MoC in P6̄m2, #187, vacancy-mediated Ga diffusion, on Mo's site, paired with a vacancy of Mo, rich limits set by the pure elements or spontaneous vacancies, ignoring other compounds by optB86b-vdW on r2SCAN geometries (remark: the same calculation in r2SCAN missed its lab check; diffusion in real samples may be far faster) → diffusion activation energy at the equilibrium vacancy concentration under Mo-rich conditions 8.40 eV, diffusion activation energy at the equilibrium vacancy concentration under C-rich conditions 7.95 eV
TiC in Fm3̄m, #225, vacancy-mediated Os diffusion, on Ti's site, paired with a vacancy of Ti, rich limits set by the pure elements or spontaneous vacancies, ignoring other compounds by PBEsol on r2SCAN geometries (remark: the same calculation in r2SCAN missed its lab check; a lower path may be missing; diffusion in real samples may be far faster) → diffusion activation energy at the equilibrium vacancy concentration under Ti-rich conditions 10.46 eV, diffusion activation energy at the equilibrium vacancy concentration under C-rich conditions 9.80 eV
TiSi in Pnma, W migration by the vacancy mechanism, on Ti's site, paired with a vacancy of Ti, axes b < c < a, rich limits set by the pure elements or spontaneous vacancies, ignoring other compounds by r2SCAN meta-GGA (remark: this method missed its lab check; diffusion in real samples may be far faster) → diffusion activation energy at the equilibrium vacancy concentration under Ti-rich conditions 7.26 eV, diffusion activation energy at the equilibrium vacancy concentration under Si-rich conditions 5.65 eV
Ti in P6₃/mmc, #194, vacancy-mediated Bi diffusion, on Ti's site, paired with a vacancy of Ti by RPBE on r2SCAN geometries (remark: the same calculation in r2SCAN missed its lab check on differences between solutes) → intrinsic diffusion activation energy (equilibrium vacancies) 2.37 eV, activation energy of diffusion at a fixed vacancy concentration 0.28 eV
NiSi in Pnma, #62, vacancy-mediated Sc diffusion, on Ni's site, paired with a vacancy of Ni, axes b < a < c, rich limits set by the pure elements or spontaneous vacancies, ignoring other compounds by r2SCAN meta-GGA (remark: this method missed its lab check; an upper bound; diffusion in real samples may be far faster) → diffusion activation energy at the equilibrium vacancy concentration under Ni-rich conditions 3.47 eV, diffusion activation energy at the equilibrium vacancy concentration under Si-rich conditions 2.52 eV
ScAl in Pm3̄m, #221, vacancy-mediated Ta diffusion, on Al's site, paired with a vacancy of Al, rich limits set by the pure elements or spontaneous vacancies, ignoring other compounds by PBEsol on r2SCAN geometries (remark: the same calculation in r2SCAN missed its lab check; the whole cell distorts, so it may depend on the cell's size; an upper bound; diffusion in real samples may be far faster) → diffusion activation energy at the equilibrium vacancy concentration under Sc-rich conditions 3.45 eV, diffusion activation energy at the equilibrium vacancy concentration under Al-rich conditions 4.38 eV
NiSi₂ in Fm3̄m, #225, migration of the Si vacancy, self-diffusion, rich limits set by the pure elements or spontaneous vacancies, ignoring other compounds by optB86b-vdW on r2SCAN geometries (remark: the same calculation in r2SCAN missed its lab check; an upper bound; diffusion in real samples may be far faster) → diffusion activation energy at the equilibrium vacancy concentration under Ni-rich conditions 1.24 eV, diffusion activation energy at the equilibrium vacancy concentration under Si-rich conditions 1.73 eV
Ti₅Si₃ in P6₃/mcm, #193, vacancy-mediated Sb diffusion, starting from Sb on Ti's site and a vacancy of Ti, whose lowest pair has Sb moved to Si's site, rich limits set by the pure elements or spontaneous vacancies, ignoring other compounds by RPBE on r2SCAN geometries (remark: the same calculation in r2SCAN missed its lab check; an upper bound; diffusion in real samples may be far faster) → diffusion activation energy at the equilibrium vacancy concentration under Ti-rich conditions 4.43 eV, diffusion activation energy at the equilibrium vacancy concentration under Si-rich conditions 3.23 eV